DFT results

r²SCAN+rVV10, averaged at 300 K run on InI (space group Fm-3m) finished: avg. m_h* = 0.24 m_0
r²SCAN+D4, averaged at 300 K run on ZrGeTe4 (space group Cmc21) finished: avg. m_h* = 0.51 m_0
r²SCAN+rVV10, averaged at 300 K run on ZrSn2SeS5 (space group P3m1) finished: avg. m_h* = 0.43 m_0
r²SCAN+rVV10, averaged at 300 K run on BaPbSe₂ (barium lead selenide) (space group R3̄m) finished: avg. m_h* = 0.58 m_0
r²SCAN+rVV10, averaged at 300 K run on 2H-LiNbS2 (space group P63/mmc) finished: avg. m_h* = 0.57 m_0
r²SCAN, averaged at 300 K run on HgInAlS₄ (mercury indium aluminum sulfide) (space group I4̄) finished: avg. m_h* = 1.77 m_0
r²SCAN, averaged at 300 K run on PbS (lead sulfide) (space group C2/m) finished: avg. m_h* = 0.32 m_0 [experiment: PbS (Fm-3m): hole mass 0.1 m_e]
r²SCAN+rVV10, averaged at 300 K run on Tl₂FeGaSe₄ (thallium iron gallium selenide) (space group I4̄2m) finished: avg. m_h* = 1.12 m_0
r²SCAN, averaged at 300 K run on NaZn₂GaO₄ (sodium zinc gallium oxide) (space group Pmn2₁) finished: avg. m_h* = 2.36 m_0
r²SCAN, averaged at 300 K run on Na₂PdH₆ (sodium palladium hydride) (space group Fm3̄m) finished: avg. m_h* = 1.12 m_0
r²SCAN, averaged at 300 K run on stannite Cu₂ZnSiSe₄ finished: avg. m_h* = 0.72 m_0
a calculation of effective masses (r²SCAN on HSE06's structure, without spin-orbit coupling) run on CsLuS₂ (cesium lutetium sulfide) (space group P6₃/mmc) finished: avg. m_h* = 1.23 m_0, electron density-of-states effective mass = 1.13 m_0, minimum directional electron effective mass = 0.45 m_0, m*_e along the heaviest axis = 0.54 m_0, CB to CB+1 separation ΔE at the CBM k-point = 0.67 eV, hole density-of-states effective mass = 4.05 m_0
r²SCAN+rVV10, averaged at 300 K run on YBiOS₂ (space group P4/nmm) finished: avg. m_h* = 0.17 m_0
r²SCAN, averaged at 300 K run on Sr₃SiO (space group Imma) finished: avg. m_h* = 0.22 m_0
r²SCAN+rVV10, averaged at 300 K run on SrPdCl₆ (strontium palladium chloride) (space group R3̄m) finished: avg. m_h* = 1.72 m_0
r²SCAN, averaged at 300 K run on BaFeO₂F (space group P4/mmm) finished: avg. m_h* = 0.65 m_0
r²SCAN, averaged at 300 K run on Li₆HfTi₂N₆ (lithium hafnium titanium nitride) (space group P3̄) finished: avg. m_h* = 0.72 m_0
r²SCAN, averaged at 300 K run on LaSnSbO₆ (space group P312) finished: avg. m_h* = 4.27 m_0
r²SCAN, averaged at 300 K run on SrS₂ (strontium sulfide) (space group I4/mcm) finished: avg. m_h* = 0.56 m_0
r²SCAN+rVV10, averaged at 300 K run on CsIO3 (space group Pmn21) finished: avg. m_h* = 0.93 m_0
r²SCAN, averaged at 300 K run on LiCuO (lithium copper oxide) (space group Cmme) finished: avg. m_h* = 0.866 m_0
r²SCAN, averaged at 300 K run on KCd₄P₃ (potassium cadmium phosphide) (space group R3̄m) finished: avg. m_h* = 0.48 m_0
a calculation of effective masses (r²SCAN on HSE06's structure, without spin-orbit coupling) run on spinel ZnGa₂O₄ (space group Fd3̄m) finished: avg. m_h* = 2.07 m_0, electron density-of-states effective mass = 0.27 m_0, minimum directional electron effective mass = 0.27 m_0, m*_e along the heaviest axis = 0.27 m_0, CB to CB+1 separation ΔE at the CBM k-point = 3.62 eV, hole density-of-states effective mass = 13.14 m_0
r²SCAN+D4, averaged at 300 K run on Si₂AsH (space group Pnma) finished: avg. m_h* = 1.22 m_0
r²SCAN+rVV10, averaged at 300 K run on AsTeCl (space group C2/m) finished: avg. m_h* = 0.52 m_0
PBE, averaged at 300 K run on Sr₃WP₄ (strontium tungsten phosphide) (space group I4̄3m) finished: avg. m_h* = 0.48 m_0
r²SCAN, averaged at 300 K run on As₂PTe₃I₃ (space group P31m) finished: avg. m_h* = 0.56 m_0
r²SCAN+D4, averaged at 300 K run on Ag₂CO₃ (space group P2₁/m) finished: avg. m_h* = 1.23 m_0
r²SCAN+rVV10, averaged at 300 K run on LiCaSb (lithium calcium antimonide) (space group Pnma) finished: avg. m_h* = 0.29 m_0
a calculation of effective masses (r²SCAN on HSE06's structure, without spin-orbit coupling) run on Tl₂TiF₆ (thallium titanium fluoride) (space group P3̄m1) finished: avg. m_h* = 1.68 m_0, electron density-of-states effective mass = 16.66 m_0, minimum directional electron effective mass = 12.18 m_0, m*_e along the heaviest axis = 46.64 m_0, CB to CB+1 separation ΔE at the CBM k-point = 0.03 eV, hole density-of-states effective mass = 5.10 m_0
a calculation of effective masses (r²SCAN on HSE06's structure, without spin-orbit coupling) run on SrZnSn₂O₆ (strontium zinc tin oxide) (space group P3̄1m) finished: avg. m_h* = 5.21 m_0, electron density-of-states effective mass = 0.36 m_0, minimum directional electron effective mass = 0.33 m_0, m*_e along the heaviest axis = 0.46 m_0, CB to CB+1 separation ΔE at the CBM k-point = 3.85 eV, hole density-of-states effective mass = 12.48 m_0
r²SCAN+rVV10, averaged at 300 K run on CsSb2I5Cl2 (space group Fmm2) finished: avg. m_h* = 0.27 m_0